Simulation summary

gamma′-Fe4N
functional: r2SCAN
shortest Fe–N bond length: 1.90 Å
Fe–Fe nearest-neighbor distance: 2.68 Å

K3UO2F5 in I41/a
functional: r2SCAN
shortest U–O bond length: 1.82 Å
shortest U–F bond length: 2.25 Å
shortest K–F bond length: 2.54 Å

Ba3Ag4Sn2 in C2/m
functional: r2SCAN
shortest Ag–Sn bond length: 2.74 Å
shortest Ba–Ag bond length: 3.56 Å

Cs2NpF6 in P-3m1
functional: r²SCAN+U
shortest Np–F bond length: 2.17 Å
shortest Cs–F bond length: 3.05 Å

Mg2AgAu4In in R-3m
functional: r2SCAN
shortest Mg–Au bond length: 2.79 Å
shortest Ag–Au bond length: 2.86 Å
shortest Au–In bond length: 2.86 Å

Zr4N3 in I4/mmm
functional: r2SCAN
shortest Zr–N bond length: 2.19 Å

PdGa2I6Br2 in C2/m
functional: r²SCAN+rVV10
shortest Ga–Br bond length: 2.29 Å
shortest Ga–I bond length: 2.51 Å
shortest Pd–I bond length: 2.64 Å

Sc6Co5Ru in Immm
functional: r2SCAN
shortest Sc–Co bond length: 2.72 Å
shortest Sc–Ru bond length: 2.73 Å

Ag3Po2Cl2 in C2/m
functional: r²SCAN+rVV10
shortest Ag–Cl bond length: 2.66 Å
shortest Ag–Po bond length: 2.89 Å

Mg6Cu2In in Immm
functional: r2SCAN
Cu–Cu nearest-neighbor distance: 2.41 Å
shortest Mg–Cu bond length: 2.63 Å
shortest Cu–In bond length: 2.81 Å
shortest Mg–In bond length: 2.95 Å

Cd(NH3)2S in C2/c
functional: r²SCAN+rVV10
shortest N–H bond length: 1.01 Å
shortest Cd–N bond length: 2.32 Å
shortest H–S bond length: 2.44 Å

Mg2Rh5P3 in Cmc2_1
functional: r2SCAN
shortest Rh–P bond length: 2.24 Å
shortest Mg–P bond length: 2.53 Å
shortest Mg–Rh bond length: 2.72 Å